Calculations on the Ni-C pair (Ni on Mo's site and interstitial C) in Mo (space group Im-3m) (108-site supercell, 1.83 Å apart, sharing 4 host neighbours, C beside 5 Mo) with r²SCAN yield a V_rel(pair) − ΣV_rel(isolated defects) of -2.4 Å^3, a maximum host-atom displacement of 0.32 Å, a net Bader charge of nickel of -0.31 e, a d_min(Ni-Mo) of 2.57 Å, an off-center displacement of Ni of 0.42 Å and a net Bader charge of carbon of -1.37 e.